Calculated properties

tetragonal P2RbRh2 (I4/mmm) / r2SCAN meta-GGA / flat-surface solar absorptance 62 % / plasmonic quality factor −ε_1/ε_2 at 633 nm 0.00 / reflectance at 633 nm 31 %
PtZnSi (Pnma) / r2SCAN meta-GGA / flat-surface solar absorptance 44 % / plasmonic quality factor −ε_1/ε_2 at 633 nm 0.00 / reflectance at 633 nm 48 % / visible light transmission (VLT) at 10 nm film thickness 32 %
hexagonal NaSnSr (P63/mmc) / r2SCAN+rVV10 / flat-surface solar absorptance 56 % / plasmonic quality factor −ε_1/ε_2 at 1064 nm 0.79 / reflectance at 1064 nm 57 % / visible light transmission (VLT) at 10 nm film thickness 40 % / difference in reflectivity between polarization directions at a wavelength of 1064 nm 25 points
hexagonal Hf3N2S (P63/mmc) / r2SCAN+rVV10 / flat-surface solar absorptance 33 % / plasmonic quality factor −ε_1/ε_2 at 633 nm 0.25 / reflectance at 633 nm 66 % / visible light transmission (VLT) at 10 nm film thickness 15 % / difference in reflectivity between polarization directions at a wavelength of 633 nm 12 points
cubic PdSb2 (Pa-3) / r2SCAN meta-GGA / flat-surface solar absorptance 38 % / plasmonic quality factor −ε_1/ε_2 at 555 nm 0.00 / reflectance at 555 nm 64 % / visible light transmission (VLT) at 10 nm film thickness 13 % / difference in reflectivity between polarization directions at a wavelength of 555 nm 0 points
tetragonal Cu2Si2Sr (I4/mmm) / r2SCAN meta-GGA / flat-surface solar absorptance 44 % / plasmonic quality factor −ε_1/ε_2 at 633 nm 0.00 / reflectance at 633 nm 41 % / visible light transmittance of a 10 nm thick film 43 %
orthorhombic Bi2TeTh (Cmcm) / r2SCAN meta-GGA / flat-surface solar absorptance 42 % / plasmonic quality factor −ε_1/ε_2 at 633 nm 0.00 / reflectance at 633 nm 56 % / visible light transmission (VLT) at 10 nm film thickness 34 %
tetragonal Pb2Pd (I4/mcm) / r2SCAN meta-GGA / flat-surface solar absorptance 29 % / plasmonic quality factor −ε_1/ε_2 at 633 nm 0.65 / reflectance at 633 nm 69 % / visible light transmission (VLT) at 10 nm film thickness 20 % / difference in reflectivity between polarization directions at a wavelength of 633 nm 6 points / E_p,mid/E_p,max of the three principal plasma energies 1
hexagonal GaSiSr (P-6m2) / r2SCAN meta-GGA / flat-surface solar absorptance 57 % / plasmonic quality factor −ε_1/ε_2 at 555 nm 0.00 / reflectance at 555 nm 30 % / visible light transmission (VLT) at 10 nm film thickness 37 % / difference in reflectivity between polarization directions at a wavelength of 555 nm 22 points
cubic In2Pd (Fm-3m) / r2SCAN meta-GGA / flat-surface solar absorptance 22 % / plasmonic quality factor −ε_1/ε_2 at 800 nm 2.62 / reflectance at 800 nm 87 % / visible light transmission (VLT) at 10 nm film thickness 36 %
Y3Be2Si4 (P-62m) / r2SCAN meta-GGA / flat-surface solar absorptance 49 % / plasmonic quality factor −ε_1/ε_2 at 633 nm 0.00 / reflectance at 633 nm 54 % / visible light transmission (VLT) at 10 nm film thickness 17 % / difference in reflectivity between polarization directions at a wavelength of 633 nm 5 points / E_p,mid/E_p,max of the three principal plasma energies 1
orthorhombic BaGeNi2 (Cmcm) / r2SCAN meta-GGA / flat-surface solar absorptance 48 % / plasmonic quality factor −ε_1/ε_2 at 633 nm 0.06 / reflectance at 633 nm 53 % / visible light transmission (VLT) at 10 nm film thickness 32 % / difference in reflectivity between polarization directions at a wavelength of 633 nm 17 points / E_p,mid/E_p,max of the three principal plasma energies 0.92